DFT results

| Compound | Symmetry | measured | Method | Formation enthalpy [eV per atom] |
|---|---|---|---|---|
| BaSrAu2Bi2 | P-3m1 | - | r2SCAN+rVV10 | -0.9 |
| Ca2Pd4As3 | I-4m2 | - | PBEsol | -0.8 |
| Y2ZnS4 | Pnma | - | r2SCAN+rVV10 | -2.0 |
| Pd4AlGe3 | Cm | - | r²SCAN | -0.4 |
| MgTi35 | P-6m2 | - | r²SCAN | 0.0 |
| monoclinic V2O3 | - | V2O3 (hexagonal, R-3c): formation enthalpy -1218.8 kJ/mol (298 K) | r²SCAN | -2.7 |
| Ti4MoC5 | I4/m | - | r²SCAN | -0.8 |
| BaPt2SnBi | P4/nmm | - | r²SCAN | -0.8 |